V4MoSb4 (I4/m, No. 87)
functional: r2SCAN
modulus of the molybdenum nuclear quadrupole coupling e²Qq/h: 2.84 MHz
highest-frequency Mo NQR line: 0.851 MHz
Sb-site Vzz: -15.3 ×10²¹ V/m²
ηQ(Sb): 0.25
modulus of the antimony nuclear quadrupole coupling e²Qq/h: 201 MHz
highest-frequency Sb NQR line: 59.6 MHz

ScPd8Bi2 (C2/m, No. 12)
functional: r2SCAN
modulus of the bismuth nuclear quadrupole coupling e²Qq/h: 203 MHz
highest-frequency Bi NQR line: 33.7 MHz

Nb2NiZn3 (P63/mmc)
functional: r2SCAN
modulus of the nickel nuclear quadrupole coupling e²Qq/h: 0.623 MHz
highest-frequency Ni NQR line: 0.312 MHz
Zn-site Vzz: 3.24 ×10²¹ V/m²
ηQ(Zn): 0.34
modulus of the zinc nuclear quadrupole coupling e²Qq/h: 9.55 MHz
highest-frequency Zn NQR line: 2.80 MHz

Rb3IF8 (P63mc, No. 186)
functional: r2SCAN
modulus of the iodine nuclear quadrupole coupling e²Qq/h: 114 MHz
highest-frequency I NQR line: 34.3 MHz

Sr2NdCu2GaO7 (Ima2, No. 46)
functional: r2SCAN+U
modulus of the copper nuclear quadrupole coupling e²Qq/h: 60.0 MHz
highest-frequency Cu NQR line: 30.0 MHz
Ga-site Vzz: -9.14 ×10²¹ V/m²
ηQ(Ga): 0.13
modulus of the gallium nuclear quadrupole coupling e²Qq/h: 37.8 MHz
highest-frequency Ga NQR line: 19.0 MHz

Ca2Pd2In (Cmmm, No. 65)
functional: r2SCAN
modulus of the palladium nuclear quadrupole coupling e²Qq/h: 139 MHz
highest-frequency Pd NQR line: 38.2 MHz
In-site Vzz: -20.7 ×10²¹ V/m²
ηQ(In): 0.05
modulus of the indium nuclear quadrupole coupling e²Qq/h: 387 MHz
highest-frequency In NQR line: 64.4 MHz

YbPdIn2 (Cmcm, No. 63)
functional: r2SCAN
modulus of the indium nuclear quadrupole coupling e²Qq/h: 139 MHz
highest-frequency In NQR line: 22.8 MHz

Ac4Bi2N2S (C2/m)
functional: r2SCAN+rVV10
modulus of the nitrogen nuclear quadrupole coupling e²Qq/h: 0.759 MHz
highest-frequency N NQR line: 0.693 MHz
S-site Vzz: -0.98 ×10²¹ V/m²
ηQ(S): 0.28
modulus of the sulfur nuclear quadrupole coupling e²Qq/h: 1.64 MHz
highest-frequency S NQR line: 0.829 MHz

La2ScPd4Sn3 (P-4m2, No. 115)
functional: r2SCAN
modulus of the scandium nuclear quadrupole coupling e²Qq/h: 22.0 MHz
highest-frequency Sc NQR line: 4.72 MHz

RbCoCl3 (P63/mmc)
functional: r2SCAN+U+rVV10
modulus of the cobalt nuclear quadrupole coupling e²Qq/h: 88.0 MHz
highest-frequency Co NQR line: 18.9 MHz
Cl-site Vzz: -7.77 ×10²¹ V/m²
ηQ(Cl): 0.39
modulus of the chlorine nuclear quadrupole coupling e²Qq/h: 15.4 MHz
highest-frequency Cl NQR line: 7.87 MHz

Ni2RuGa3 (P4/mmm, No. 123)
functional: r2SCAN
modulus of the ruthenium nuclear quadrupole coupling e²Qq/h: 30.5 MHz
highest-frequency Ru NQR line: 9.14 MHz

Sr2UMoO6 (P21/c, No. 14)
functional: r2SCAN+U
modulus of the molybdenum nuclear quadrupole coupling e²Qq/h: 0.302 MHz
highest-frequency Mo NQR line: 0.084 MHz

LaAu2ZnAl2 (P-3m1)
functional: r2SCAN
modulus of the zinc nuclear quadrupole coupling e²Qq/h: 1.51 MHz
highest-frequency Zn NQR line: 0.452 MHz
Al-site Vzz: 1.38 ×10²¹ V/m²
ηQ(Al): 0.00
modulus of the aluminum nuclear quadrupole coupling e²Qq/h: 4.88 MHz
highest-frequency Al NQR line: 1.46 MHz

ZrNiGa2 (Cmcm, No. 63)
functional: r2SCAN
modulus of the nickel nuclear quadrupole coupling e²Qq/h: 13.6 MHz
highest-frequency Ni NQR line: 7.09 MHz
Ga-site Vzz: 4.71 ×10²¹ V/m²
ηQ(Ga): 0.23
modulus of the gallium nuclear quadrupole coupling e²Qq/h: 19.5 MHz
highest-frequency Ga NQR line: 9.82 MHz

CoTaTe5 (Cmcm, No. 63)
functional: r2SCAN+rVV10
modulus of the tantalum nuclear quadrupole coupling e²Qq/h: 256 MHz
highest-frequency Ta NQR line: 50.6 MHz

C15H13ClN4O (P-1, No. 2)
functional: r2SCAN+rVV10
modulus of the chlorine nuclear quadrupole coupling e²Qq/h: 68.1 MHz
highest-frequency Cl NQR line: 34.1 MHz

CaInF5 (Immm)
functional: r2SCAN
modulus of the indium nuclear quadrupole coupling e²Qq/h: 78.1 MHz
highest-frequency In NQR line: 12.9 MHz

Zr2V3Co (R-3m, No. 166)
functional: r2SCAN
modulus of the vanadium nuclear quadrupole coupling e²Qq/h: 0.803 MHz
highest-frequency V NQR line: 0.162 MHz
Co-site Vzz: -1.27 ×10²¹ V/m²
ηQ(Co): 0.00
modulus of the cobalt nuclear quadrupole coupling e²Qq/h: 12.9 MHz
highest-frequency Co NQR line: 2.77 MHz

GaSb (R-3m, No. 166)
functional: r2SCAN+rVV10
modulus of the antimony nuclear quadrupole coupling e²Qq/h: 303 MHz
highest-frequency Sb NQR line: 90.8 MHz

SrMgRh (Pnma, No. 62)
functional: r2SCAN
modulus of the magnesium nuclear quadrupole coupling e²Qq/h: 1.28 MHz
highest-frequency Mg NQR line: 0.340 MHz
Rh-site Vzz: -3.59 ×10²¹ V/m²
ηQ(Rh): 0.01

NaAgInCl6 (P312, No. 149)
functional: r2SCAN+rVV10
modulus of the chlorine nuclear quadrupole coupling e²Qq/h: 24.6 MHz
highest-frequency Cl NQR line: 12.5 MHz

Rb3U3GeSe8 (R-3m)
functional: r2SCAN+rVV10
modulus of the germanium nuclear quadrupole coupling e²Qq/h: 10.8 MHz
highest-frequency Ge NQR line: 1.80 MHz

ZnMnGa4Se8 (P-4)
functional: r2SCAN+rVV10
modulus of the manganese nuclear quadrupole coupling e²Qq/h: 4.48 MHz
highest-frequency Mn NQR line: 1.34 MHz

Cs2KIn3F12 (R-3m, No. 166)
functional: r2SCAN
modulus of the potassium nuclear quadrupole coupling e²Qq/h: 4.39 MHz
highest-frequency K NQR line: 2.19 MHz
In-site Vzz: -13.0 ×10²¹ V/m²
ηQ(In): 0.20
modulus of the indium nuclear quadrupole coupling e²Qq/h: 243 MHz
highest-frequency In NQR line: 40.4 MHz

KSrTaSe4 (P21/m)
functional: r2SCAN+rVV10
modulus of the strontium nuclear quadrupole coupling e²Qq/h: 27.7 MHz
highest-frequency Sr NQR line: 4.52 MHz
Ta-site Vzz: -8.56 ×10²¹ V/m²
ηQ(Ta): 0.87
modulus of the tantalum nuclear quadrupole coupling e²Qq/h: 656 MHz
highest-frequency Ta NQR line: 129 MHz

C11H12ClN3O (P-1, No. 2)
functional: r2SCAN+rVV10
modulus of the chlorine nuclear quadrupole coupling e²Qq/h: 4.18 MHz
highest-frequency Cl NQR line: 2.31 MHz

TaNb2Au2 (I4/mmm, No. 139)
functional: r2SCAN
modulus of the niobium nuclear quadrupole coupling e²Qq/h: 17.0 MHz
highest-frequency Nb NQR line: 2.83 MHz

CuC8H16S4I (I4, No. 79)
functional: r2SCAN+rVV10
modulus of the sulfur nuclear quadrupole coupling e²Qq/h: 37.5 MHz
highest-frequency S NQR line: 20.2 MHz
I-site Vzz: 25.3 ×10²¹ V/m²
ηQ(I): 0.00
modulus of the iodine nuclear quadrupole coupling e²Qq/h: 421 MHz
highest-frequency I NQR line: 126 MHz

HfGeCl6 (P-31c, No. 163)
functional: r2SCAN+rVV10
modulus of the germanium nuclear quadrupole coupling e²Qq/h: 1.93 MHz
highest-frequency Ge NQR line: 0.322 MHz
Cl-site Vzz: -7.29 ×10²¹ V/m²
ηQ(Cl): 0.48
modulus of the chlorine nuclear quadrupole coupling e²Qq/h: 14.4 MHz
highest-frequency Cl NQR line: 7.48 MHz

Sc2MgIn (Cmcm)
functional: r2SCAN
modulus of the magnesium nuclear quadrupole coupling e²Qq/h: 1.89 MHz
highest-frequency Mg NQR line: 0.554 MHz
In-site Vzz: 1.22 ×10²¹ V/m²
ηQ(In): 0.69
modulus of the indium nuclear quadrupole coupling e²Qq/h: 22.8 MHz
highest-frequency In NQR line: 3.65 MHz

MoCoRu2 (P4/mmm, No. 123)
functional: r2SCAN
modulus of the cobalt nuclear quadrupole coupling e²Qq/h: 33.1 MHz
highest-frequency Co NQR line: 6.88 MHz
Ru-site Vzz: 2.19 ×10²¹ V/m²
ηQ(Ru): 0.38
modulus of the ruthenium nuclear quadrupole coupling e²Qq/h: 24.3 MHz
highest-frequency Ru NQR line: 7.09 MHz

NiAlF5 (Immm, No. 71)
functional: r2SCAN+U
modulus of the aluminum nuclear quadrupole coupling e²Qq/h: 1.91 MHz
highest-frequency Al NQR line: 0.509 MHz